Simulation summary

Formula; Space group; System; Functional; Result
B2 HfPt; Pm-3m; -; CHGNet 0.3.0 (machine-learned potential); "stiffness matrix element C11 187.8 GPa; stiffness matrix element C12 191.7 GPa; stiffness matrix element C44 15.99 GPa"
tripotassium phosphide (K3P); P6_3/mmc, hexagonal; in the unit cell of K3As; LDA; "stiffness matrix element C33 32.52 GPa; stiffness matrix element C44 5.23 GPa; Voigt-Reuss-Hill Poisson ratio ν_VRH 0.301; polycrystalline longitudinal sound velocity 3.495 km/s; speed of sound (shear waves, polycrystal) 1.865 km/s; Debye temperature from elastic constants 191.6 K"
copper(I) arsenide (Cu3As); Pm-3m, cubic; -; PET-OMAD-S (machine-learned potential); bulk modulus B 125 GPa
titanium(IV) oxide-B; -; +1.2% strain applied along the [001] axis; PBE; "strain energy 0.890 meV per atom; σ_uniaxial (tensile > 0) 2.086 GPa"
InGaO3; R3c; +0.8% biaxial strain in the (11-20) plane; r2SCAN; "lattice parameter a 5.288 Å; c-axis lattice parameter 13.93 Å; mass density 6.916 g/cm³; ⟨dNN⟩ 1.982 Å; smallest first-neighbour distance of indium 2.116 Å; distance from In to its farthest first-shell neighbor 2.262 Å"
ordered Si0.5Sn0.5; Pmm2, orthorhombic; -; PBE; enthalpy of formation 0.15 eV atom⁻¹
Cu4KO3; P4/mmm, tetragonal; -; MACE-MPA-0 (machine-learned potential); lowest zone-center optical phonon frequency (negative if imaginary) -167.9 cm-1
WMoP3Sb; Cm; on the lattice of WMoP3As; r2SCAN; DOS near EF (about ±0.2 eV) 0.162 states/eV per atom
SnPbBa2O6; P4/mmm, tetragonal; -; PBE; atomic volume 15.4 Å^3/atom
GaAuSe2; P3m1, trigonal; -; PBE; "⟨dNN⟩ 2.513 Å; lattice parameter a 4.258 Å; c-axis lattice parameter 6.797 Å; ⟨dNN⟩ (Se site, 4-fold coordination) 2.598 Å"
TiHI; P6_3/mmc, hexagonal; -; BLYP; magnetic moment per atom 0.67 Bohr magnetons per atom
TaTiSi2; P-6m2, hexagonal; -; PET-OMAD-S (machine-learned potential); "shear modulus (VRH average) 72.32 GPa; E_Hill 188.8 GPa; Voigt-Reuss-Hill Poisson ratio ν_VRH 0.305; polycrystalline longitudinal sound velocity 5.744 km/s; speed of sound (shear waves, polycrystal) 3.039 km/s; Debye temperature from elastic constants 409.1 K"
AlGaNP; Pmc2_1, orthorhombic; (001) plane strained biaxially by +1.5%; SevenNet-l3i5 (machine-learned potential); atomic volume 15.5 Å^3/atom
Ti5PbBa4O15; P4/mmm, tetragonal; -1.5% axial strain along [110] at fixed cross-section; r2SCAN; "strain energy 3.429 meV per atom; σ_uniaxial (tensile > 0) -5.399 GPa"
ordered Si0.5Ge0.5; P6_3mc, hexagonal; (0001) plane strained biaxially by -4.5%; r2SCAN; lowest zone-center optical phonon frequency (negative if imaginary) 55.04 cm-1
ordered Ba0.5Sr0.5ZrO3; Fm-3m, cubic; -; SevenNet-l3i5 (machine-learned potential); bulk modulus B 151 GPa